Computed values

Task: estimate the r2SCAN result for the (11-20) facet of MgHg2ZnTe4 (R3m) (4.5 Å thick film).
Answer: conduction band minimum below the vacuum level 3.4 eV

Q: What does HSE06 give for CrPt2Al4 (C2/m)?
A: The N(E) within ~0.4 eV of EF is 0.153 states/eV per atom and the largest local magnetic moment (spin contribution) is 3.546 Bohr magnetons.

Task: estimate the HSE06 result for a Co dopant on a Mo site in MAX-phase Mo2GaC (substituted fraction x = 1/16).
Answer: substitution energy 1.1 eV

Task: estimate the r2SCAN result for In2GaAlTe4 (C2).
Answer: electron effective mass 0.33 m0